Calculated properties

## UAu2Sn (R-3m)
LDA (VWN) results
net magnetic moment μ: 0.00 μ_B/atom